DFT results

With HSE06 ΔSCF on r2SCAN+rVV10 geometries, we obtain for a C atom (in C6H20AlN3; bonded to 3 H and N; C-N 1.48 Å; one of 5 alike) of reacted Al(NMe2)3 (turned into C6H20AlN3 (with H2 from the slab, on O)) on α-SiO<sub>2</sub>(0001) (quartz) with 9.7 geminal Si–OH groups per nm² (0.70 nm⁻² coverage) (remark: not checked against measurements; other products may be lower) a binding-energy shift of the C 1s photoelectron peak relative to C attached to 3 H and one N in gaseous tris(dimethylamino)alane of 1.26 eV. Calculations on a C atom (bonded to 3 F and C; C-F 1.33 to 1.36 Å, C-C 1.51 Å) of intact adsorbed hexafluoroacetylacetone (enol) on bare m-HfO<sub>2</sub>(001) surface (0.95 nm⁻² coverage) with r2SCAN ΔSCF on r2SCAN+rVV10 geometries (remark: not checked against measurements; the surface is metastable, as it has a lower form; at best metastable, as a reacted form is lower; a bond of the surface opens) yield a C 1s CLS (reference: C in gas-phase Hhfac, bonded to 3 F and C, heavy-neighbour distances 1.32, 1.34, 1.35, 1.54 Å) of -0.78 eV, an initial-state part of the C 1s shift (relative to C bonded to 3 F and C in gaseous Hhfac, 1.32, 1.34, 1.35 and 1.54 Å from its heavy neighbours) of 0.23 eV and a final-state (screening) part of the C 1s shift (relative to C bonded to 3 F and C in gaseous Hhfac, 1.32, 1.34, 1.35 and 1.54 Å from its heavy neighbours) of -1.01 eV.